hydrogen-passivated silicon (110) surface outside the reaction site, reaction AsH2C(CH3)3(g) → AsHC(CH3)3* + H* (dissociative adsorption) at two bonded surface atoms (bare Si and bare Si), in-plane supercell area 1.25 nm² by HSE06-D3(BJ)//r2SCAN+rVV10 (remark: not checked against measurements) -> adsorption energy before reaction (negative if bound) -1.49 eV, reaction energy (from the separated reactants to the product) -2.43 eV, reaction energy (from the separated reactants to the product, at the best site found) -2.85 eV